DFT results

TiNbCo4 [R-3m], +0.75% shear strain between [1-100] and [0001] / PBEsol / density of states within about 0.4 eV of the Fermi energy 1.415 states/eV per atom / strain energy per atom 0.242 meV/atom / shear stress 0.852 GPa
Ge₅C [P2/m, No. 10] / LDA / density of states within about 0.4 eV of the Fermi energy 0.122 states/eV per atom
Sr₃Nb₂S₇ [C2/m, No. 12], external pressure of 1.5 GPa / PBEsol / density of states within about 0.4 eV of the Fermi energy 0.268 states/eV per atom
HfWV₂O₈ [Cmmm, No. 65], ↑↓↑↓ spin stacking of (010) planes / PBE / density of states within about 0.4 eV of the Fermi energy 0.548 states/eV per atom / maximum site-projected spin moment 1.608 Bohr magnetons / ΔE with respect to the FM-initialized state 36.13 meV per V atom